gas-phase reaction TaCl5(AsH3) → TaCl5 + AsH3 | a collision-limit estimate on PBE0-D3(BJ) (remark: not checked against measurements) | log10 of the upper-bound first-order rate constant (s⁻¹) in the high-pressure limit at 200 °C: 12.3
gas-phase reaction Ti(NMe2)3(Me-amd) → Ti(NMe2)3 + Me-amd, Me-amd: N,N'-dimethylacetamidinato | a collision-limit estimate on ωB97M(2)//PBE0-D3(BJ) (remark: not checked against measurements) | log10 of the upper-bound first-order rate constant (s⁻¹) in the high-pressure limit at 200 °C: -23.4 | log10 of the upper-bound first-order rate constant (s⁻¹) in the high-pressure limit at 300 °C: -15.8 | log10 of the upper-bound first-order rate constant (s⁻¹) in the high-pressure limit at 400 °C: -10.4
the gas-phase reaction GeH3Et → GeH2Et + H | a collision-limit estimate on PBE0-D3(BJ) (remark: not checked against measurements) | log10 of the upper-bound first-order rate constant (s⁻¹) in the high-pressure limit at 200 °C: -20.8 | log10 of the upper-bound first-order rate constant (s⁻¹) in the high-pressure limit at 300 °C: -14.3 | log10 of the upper-bound first-order rate constant (s⁻¹) in the high-pressure limit at 400 °C: -9.6
the gas-phase reaction NbCl4(NHtBu) → NbCl4 + NHtBu | a collision-limit estimate on r2SCAN-D4//PBE0-D3(BJ) (remark: not checked against measurements) | log10 of the upper-bound first-order rate constant (s⁻¹) in the high-pressure limit at 200 °C: -8.4 | log10 of the upper-bound first-order rate constant (s⁻¹) in the high-pressure limit at 300 °C: -3.4 | log10 of the upper-bound first-order rate constant (s⁻¹) in the high-pressure limit at 400 °C: 0.0
the gas-phase reaction Mo(CO)5(CNMe) → Mo(CO)4(CNMe) + CO, CNMe: methyl isocyanide | a collision-limit estimate on ωB97M-V//PBE0-D3(BJ) (remark: not checked against measurements) | log10 of the upper-bound first-order rate constant (s⁻¹) in the high-pressure limit at 200 °C: 2.3 | log10 of the upper-bound first-order rate constant (s⁻¹) in the high-pressure limit at 300 °C: 5.2 | log10 of the upper-bound first-order rate constant (s⁻¹) in the high-pressure limit at 400 °C: 7.3
the gas-phase reaction Si(SiMe3)(OMe)3 → Si(OMe)3 + SiMe3 | a collision-limit estimate on r2SCAN-D4//PBE0-D3(BJ) (remark: not checked against measurements) | log10 of the upper-bound first-order rate constant (s⁻¹) in the high-pressure limit at 200 °C: -15.2 | log10 of the upper-bound first-order rate constant (s⁻¹) in the high-pressure limit at 300 °C: -9.2 | log10 of the upper-bound first-order rate constant (s⁻¹) in the high-pressure limit at 400 °C: -4.9
gas-phase reaction [Ag(iPr-fmd)]2 → 2 Ag(iPr-fmd), iPr-fmd: N,N'-diisopropylformamidinato | a collision-limit estimate on PBE0-D3(BJ) (remark: not checked against measurements) | log10 of the upper-bound first-order rate constant (s⁻¹) in the high-pressure limit at 200 °C: -18.1 | log10 of the upper-bound first-order rate constant (s⁻¹) in the high-pressure limit at 300 °C: -11.3 | log10 of the upper-bound first-order rate constant (s⁻¹) in the high-pressure limit at 400 °C: -6.6
gas-phase reaction Rh(allyl)(CO)3 → Rh(CO)3 + allyl | a collision-limit estimate on r2SCAN-D4//PBE0-D3(BJ) (remark: not checked against measurements) | log10 of the upper-bound first-order rate constant (s⁻¹) in the high-pressure limit at 200 °C: -3.8 | log10 of the upper-bound first-order rate constant (s⁻¹) in the high-pressure limit at 300 °C: 0.4 | log10 of the upper-bound first-order rate constant (s⁻¹) in the high-pressure limit at 400 °C: 3.3
gas-phase reaction Cu(dmamp)2 → Cu(dmamp) + dmamp, dmamp: 1-dimethylamino-2-methyl-2-propoxo | a collision-limit estimate on PBE0-D3(BJ) (remark: not checked against measurements) | log10 of the upper-bound first-order rate constant (s⁻¹) in the high-pressure limit at 200 °C: -16.8 | log10 of the upper-bound first-order rate constant (s⁻¹) in the high-pressure limit at 300 °C: -10.0 | log10 of the upper-bound first-order rate constant (s⁻¹) in the high-pressure limit at 400 °C: -5.3
gas-phase reaction ScCl2(OEt) → ScCl2 + OEt | a collision-limit estimate on PBE0-D3(BJ) (remark: not checked against measurements) | log10 of the upper-bound first-order rate constant (s⁻¹) in the high-pressure limit at 200 °C: -33.0 | log10 of the upper-bound first-order rate constant (s⁻¹) in the high-pressure limit at 300 °C: -24.0 | log10 of the upper-bound first-order rate constant (s⁻¹) in the high-pressure limit at 400 °C: -17.6
gas-phase reaction SnF4(OH2) → SnF4 + H2O | a collision-limit estimate on CCSD(T)//PBE0-D3(BJ) (remark: not checked against measurements) | log10 of the upper-bound first-order rate constant (s⁻¹) in the high-pressure limit at 200 °C: 9.1 | log10 of the upper-bound first-order rate constant (s⁻¹) in the high-pressure limit at 300 °C: 10.3 | log10 of the upper-bound first-order rate constant (s⁻¹) in the high-pressure limit at 400 °C: 11.2
gas-phase reaction Ta(NtBu)Me3 → Ta(NtBu)Me2 + Me | a collision-limit estimate on ωB97M-V//PBE0-D3(BJ) (remark: not checked against measurements) | log10 of the upper-bound first-order rate constant (s⁻¹) in the high-pressure limit at 200 °C: -19.0 | log10 of the upper-bound first-order rate constant (s⁻¹) in the high-pressure limit at 300 °C: -12.5 | log10 of the upper-bound first-order rate constant (s⁻¹) in the high-pressure limit at 400 °C: -7.8
gas-phase reaction P(iBu)Cl2 → PCl2 + iBu | a collision-limit estimate on r2SCAN-D4//PBE0-D3(BJ) (remark: not checked against measurements) | log10 of the upper-bound first-order rate constant (s⁻¹) in the high-pressure limit at 200 °C: -8.6 | log10 of the upper-bound first-order rate constant (s⁻¹) in the high-pressure limit at 300 °C: -3.6 | log10 of the upper-bound first-order rate constant (s⁻¹) in the high-pressure limit at 400 °C: -0.1
the gas-phase reaction PH2 → PH + H | a collision-limit estimate on CCSD(T)//PBE0-D3(BJ) (remark: not checked against measurements) | log10 of the upper-bound first-order rate constant (s⁻¹) in the high-pressure limit at 200 °C: -19.3 | log10 of the upper-bound first-order rate constant (s⁻¹) in the high-pressure limit at 300 °C: -13.2 | log10 of the upper-bound first-order rate constant (s⁻¹) in the high-pressure limit at 400 °C: -8.9
gas-phase reaction GeCl3I → GeCl2I + Cl | a collision-limit estimate on ωB97M-V//PBE0-D3(BJ) (remark: not checked against measurements) | log10 of the upper-bound first-order rate constant (s⁻¹) in the high-pressure limit at 200 °C: -21.6 | log10 of the upper-bound first-order rate constant (s⁻¹) in the high-pressure limit at 300 °C: -14.7 | log10 of the upper-bound first-order rate constant (s⁻¹) in the high-pressure limit at 400 °C: -9.9
gas-phase reaction Zr(SiH3)(OMe)3 → Zr(SiH3)(OMe)2 + OMe | a collision-limit estimate on ωB97M(2)//PBE0-D3(BJ) (remark: not checked against measurements) | log10 of the upper-bound first-order rate constant (s⁻¹) in the high-pressure limit at 200 °C: -36.4 | log10 of the upper-bound first-order rate constant (s⁻¹) in the high-pressure limit at 300 °C: -26.6 | log10 of the upper-bound first-order rate constant (s⁻¹) in the high-pressure limit at 400 °C: -19.8